DFT results

With PBE0-D3(BJ)//ωB97X-D3(BJ), we obtain for the gas-phase reaction SiCl(CH3)3 + cyclo[OSiH2OSiH2OSiH2] → Si(CH3)3(OSiH2OSiH2OSiH2Cl) (second reactant: a molecular model of a siloxane ring of three Si; surface modeled: silica) (remark: not checked against measurements; part of the path wasn't followed, so the barrier may be higher) a Δ‡H at 298 K (singlet PES, referenced to separated reactants) of 137.8 kJ mol⁻¹.
Calculations on the dissociative attachment process e + CoOBr → O⁻ + CoBr in the gas phase with CCSD(T)//ωB97X-D3(BJ) (remark: not checked against measurements) yield a 0 K thermochemical threshold energy of 3.04 eV.